DFT results

interstitial H in amorphous InGaZnO4 of low density (4.75 g/cm³), charge -1, with H bonded to In at 1.74 Å, and 2.83 Å from the nearest O
functional: DFT-r2SCAN
remark: a learned potential made the glass; this method's wavenumbers just missed their lab check
maximum harmonic vibrational wavenumber of H: 1711 cm^-1
Bader charge of the hydrogen atom: -0.36 e